compound & space group & theory & volume [Å3/atom] \\
\hline
CdBeTe2 & Pna21 & r2SCAN+rVV10 & 27.8 \\
CuVO$_{4}$ & Imma & r2SCAN+U & 10.9 \\
W5B2C3 & P-6m2 & r2SCAN meta-GGA & 10.8 \\
CoSn & P6/mmm & r2SCAN meta-GGA & 17.1 \\
Bi$_{7}$Ni$_{4}$AsO$_{24}$ & P2/c & HSE06 hybrid DFT & 12.0 \\
Sc2CuSi & P21/m & r2SCAN+rVV10 & 17.9 \\
CoTi$_{2}$Ta$_{2}$NbO$_{12}$ & Cmm2 & r2SCAN meta-GGA & 11.2 \\
Rh$_{3}$SbTe$_{2}$ & P6$_{3}$/mmc & r2SCAN+rVV10 & 21.4 \\
Ti$_{25}$Mo$_{5}$N$_{29}$ & P4/m & GGA-PBEsol & 9.5 \\
HfAuGa & P$\bar{6}$m2 & r2SCAN meta-GGA & 18.1 \\
Ta$_{2}$S$_{3}$ & P2$_{1}$/m & r2SCAN meta-GGA & 17.8 \\
MgRh$_{2}$Ga & P4/mmm & r2SCAN meta-GGA & 14.1 \\